Calculated properties

A surface O atom (bonded to 3 La, and to Si of the adsorbate; 0.5 Å above the adsorbate-free surface's top heavy atom) beside reacted SiHMe3 (split into C3H9Si (on O) and H (on La)) on clean hexagonal La2O3(0001) (θ = 0.83 nm⁻²) was studied in r²SCAN on r²SCAN+rVV10 geometries (remark: other products may be lower; a little less sure, as it converged slowly), where its Bader charge on O in the core-hole state, including the charge of the hole equals -0.92 e.